Pbcn Hf0.5Zr0.5O2 (111) slab in vacuum (8 cation layers), indices based on a 4.9 × 5.7 × 5.2 Å unit cell, layered Hf/Zr ordering, bare surfaces / r2SCAN+rVV10 (remark: not checked against measurements; it may have no barrier to the lower form; only metastable) / layer-resolved ECoN, cation layer 7 from the higher-E_vac surface: 5.8 / layer-resolved ECoN, cation layer 8 from the higher-E_vac surface: 4.9